{"compound": "hexagonal B₃La₅O₁₃", "space_group": "P6₃/m", "method": "r2SCAN", "magnetisation [T]": 0.087, "spin polarisation at Fermi level [%]": -100}
{"compound": "cubic NpO₈Ra₆", "space_group": "Fm-3m", "method": "r2SCAN", "magnetisation [T]": 0.094, "spin polarisation at Fermi level [%]": 23}